Simulation summary

Crystal, Symmetry, Case, Theory, Remark, Result
bixbyite diindium trioxide, Ia-3, "interstitial hydrogen atom neighboring an interstitial fluorine atom, defect charge 0, C1 point symmetry", r²SCAN, -, H-O bond distance at the defect site 0.979 Å; H···O distance from the defect H atom to the nearest acceptor it points toward 1.911 Å; average F–In bond length over 2 bonds to the defect F 2.146 Å; net spin magnetic moment 0 μB
amorphous In-Ga mixed oxide with a molar In-to-Ga ratio of 3:1, -, "In atom (bonded to 6 O; 2.77 Å from the defect) at interstitial H (charge +1; as a hydroxyl; nearest metals In at 2.4 Å, Ga at 2.7 Å, In at 2.7 Å, In at 2.8 Å and In at 2.9 Å)", r²SCAN, "such values missed their lab check, which had only other elements; a learned potential made the glass", C_Q (e²qQ/h) of ¹¹⁵In 361 MHz; electric field gradient asymmetry parameter 0.25
CH3CH2CH3 adsorbed on Si-terminated Mo5Si3(110), -, -, detailed balance with unit sticking on r²SCAN+rVV10//rev-vdW-DF2, the same calculation in rev-vdW-DF2 missed its lab check on binding energies, lg(k_des/s⁻¹) at T = 200 °C 11.7; lg(k_des/s⁻¹) at T = 300 °C 12.2; lg(k_des/s⁻¹) at T = 400 °C 12.5
clean (111) surface of Ir, -, "reaction H2O → OH* + H* (dissociative adsorption), in-plane supercell area 1.02 nm²", transition-state theory on r²SCAN+rVV10, this method missed its lab check on barriers, log10 k_ads→TS (k in s⁻¹) at 300 °C 5.7; log10 k_ads→TS (k in s⁻¹) at 400 °C 6.6
gas-phase dissociative ionization e⁻ + InMeF2 → InF2 + CH3⁺ + 2 e⁻, -, -, B2GP-PLYP-D3(BJ)//ωB97X-D3(BJ), not checked against measurements, thermochemical onset at 0 K 12.45 eV
tungsten silicide, I4/mmm, "C11b, triaxial tension, σ1 = σ2 = σ3", r²SCAN, -, ρv² of the softest acoustic branch in the long-wave limit (mean linear strain ε = 6%) 113.2 GPa; ρv² of the softest acoustic branch in the long-wave limit (mean linear strain ε = 8%) 88.5 GPa
"a-SiCN:H (21 at.% H, Si46N32C26H28)", -, "reaction Si-C + HF → Si-F + H-C of one molecule with one Si-C bond, single typical site: bond length 1.91 Å, Si under attack with 2 N and 2 C neighbors, departing C with 1 H and 3 Si neighbors and angles to the bond of 97°, 112° and 127°", r²SCAN on r²SCAN+rVV10 geometries, the same calculation in r2SCAN+rVV10 missed its lab check on reaction energies; the glass is a bond-switching model; this glass's gap and easiest reactions may be those of defects, reaction energy relative to the gas-phase molecule and the pristine glass (negative = exothermic) 0.59 eV
Pt(CH2CHCH)* fragmentation yielding Pt* and CH2CHCH* on PtSi(011) with Si as the terminating layer (crystal axes b < a < c), -, -, harmonic transition-state theory on optB88-vdW//rev-vdW-DF2, the same calculation in rev-vdW-DF2 missed its lab check on barriers, log₁₀ of the forward rate constant kf (s⁻¹) at 200 °C 11.3; log₁₀ of the forward rate constant kf (s⁻¹) at 300 °C 11.6; log₁₀ of the forward rate constant kf (s⁻¹) at 400 °C 11.8; log10 of the reverse reaction rate per site in s⁻¹ at unit coverages and 300 °C 11.0